First-principles data

amorphous SiO₂ with 4.1×10¹⁴ OH/cm², reaction O-H* + Ru(EtCp)(dmpd) → O-Ru(EtCp)* + Hdmpd (Ru(EtCp)(dmpd) = (2,4-dimethylpentadienyl)(ethylcyclopentadienyl)ruthenium) at a full inhibitor layer of trimethoxy(propyl)silane (bound by Si(nPr)(OMe)3 + H* → SiC5H13O2* + CH4O; 2.8 per nm²), 1.45 nm² cell, gas at 10 Pa by transition-state theory on optB88-vdW//r²SCAN+rVV10 (remark: not checked against measurements; from a constrained structure, not a true saddle; one patch of a glass that a learned potential made; the final products' energy is unknown; the slab has a lower form; with estimated vibrations) => log10 of the net rate per site in s⁻¹, ignoring competing reactions (150 °C) -39.1, log10 of the net rate per site in s⁻¹, ignoring competing reactions (250 °C) -31.9, log10 of the net rate per site in s⁻¹, ignoring competing reactions (350 °C) -27.1